DFT results

Cd3ZnS4 in P-43m, Pr on Cd's site, in the growth that favours it most; r2SCAN with HSE06 band edges; formation energy with the Fermi level at midgap: 0.59 eV
corundum-type Mg4Ta2O9, O_i, at the defect's most favorable μ limit; r2SCAN with HSE06 band edges (remark: further charges may be stable); formation energy with the Fermi level at midgap: 2.89 eV
Na2Ga2GeO6 in C2/m, Na on Ga's site, in the growth that favours it most; r2SCAN with HSE06 band edges (remark: further charges may be stable); formation energy with the Fermi level at midgap: 2.32 eV
orthorhombic Sc2Mo3O12, Zr_Sc, at the defect's most favorable μ limit; r2SCAN with HSE06 band edges (remark: further charges may be stable); formation energy with the Fermi level at midgap: -0.72 eV
diamond-cubic Ge, In_Ge, at the defect's most favorable μ limit; r2SCAN with HSE06 band edges; formation energy with the Fermi level at midgap: 0.48 eV
C in Fd-3m, Li_C, at the defect's most favorable μ limit; r2SCAN with HSE06 band edges; formation energy with the Fermi level at midgap: 8.23 eV
Ag2SnGeS4 in Pmn21, In on Sn's site, in the growth that favours it most; r2SCAN with HSE06 band edges; formation energy with the Fermi level at midgap: 0.91 eV
LaBiO4 in C2/c, F_O, 8f position, fractional coordinates 0.16, 0.29, 0.66, with the compound's decomposition products as reservoirs; r2SCAN with HSE06 band edges (remark: further charges may be stable); formation energy with the Fermi level at midgap: -0.12 eV